Calculated properties

[PBEsol] Ge3SSeTe [Cm] (remark: doubtful: the gap is so narrow that the bands may be crossed or inverted): computed Eg = 0.1 eV
[PBE+D3(BJ)] In3AlO6 [R3]: E_f = -2.0 eV/atom
[PET-OMAD-S+D3(BJ) (machine-learned potential)] MgHgZnS3(11-20) [P3m1], 4.0-Å-thick slab: specific surface energy = 0.5 J/m^2
[PBEsol] HfZrTaSe6, neutral Se vacancy (next to 2 Hf and 1 Ta) in a sheet, 27-atom cell (remark: doubtful): E_vac − EF = 4.9 eV